First-principles data

[RPBE//rev-vdW-DF2] dissociation of adsorbed HCOOH into adsorbed CHOH and O on Cl-precovered Mo(321) (7.2 Cl atoms per nm²), lateral cell area: 1.11 nm² (remark: not checked against measurements; the layer rearranges into a higher form than its reference, and a lower one may exist): ΔE of reaction with adsorbates at infinite separation = -1.04 eV
[DD-RSH-CAM] α-Ga₂O₃ (space group R3̄c, No. 167), Pdᵢ (remark: a further charge may be stable; a lower state may be missing; the guest may have taken a host atom's site; this method missed its lab check): q_max (stable charge states) = 4 e
[DFT (r2SCAN)] LuPdGe (space group Imm2, No. 44), crystal structure from r2SCAN, cell edges a, c, b in order of increasing length: ρ₀λ product along a (constant mean free path approximation) = 14.7 ×10⁻¹⁶ Ω m², ρ₀λ product along b (constant mean free path approximation) = 46.0 ×10⁻¹⁶ Ω m², ρ₀λ product along c (constant mean free path approximation) = 39.3 ×10⁻¹⁶ Ω m², ρλ product (constant mean free path, from the direction-averaged conductivity) = 26.1 ×10⁻¹⁶ Ω m²
[PBEsol on HSE06 geometries] hexagonal GaN, nearest-neighbor V(Ga)–Mn(Ga) pair, charge -2, spin 3/2, about Cs symmetry, nucleus: Ga with 4 N at 1.92 to 1.96 Å, 3.17 Å from the atom with the most spin, mean of 2 alike (remark: may be spin-contaminated): ⁶⁹Ga nuclear quadrupole coupling eQV_zz/h = 14.3 MHz, Voronoi spin population of the atom = 0.019 electrons